When RuZn6 (Fm-3m) is calculated with r2SCAN, the net magnetic moment μ is 0.00 μB/atom.

When barium zinc tantalate (Ba3ZnTa2O9) (No. 71) is calculated with r2SCANh, the atomic volume is 13.7 A^3/atom.

We ran PBE on Ba2BiInSe5 (No. 36) and found that its formation energy is -1.24 eV/atom.

When Sr7Ti2O11 (No. 12) is calculated with HSE06, the calculated minimum direct energy gap is 4.15 eV.